First-principles data

We ran DFT (PBEsol) on Ru₃Ni₃Ge₂Si in No. 189 and found that its density of states within about 0.2 eV of the Fermi level is 0.909 states/eV per atom, its shear modulus (Hill average) is 96.57 GPa, its Young's modulus (Hill average) is 255.9 GPa, its elastic constant C11 is 359.1 GPa, its elastic constant C12 is 195.4 GPa and its elastic constant C13 is 176.7 GPa. When stannite-type Cu₂ZnSiSe₄ is calculated with HSE06 hybrid DFT, the energy of formation is -0.55 eV per atom.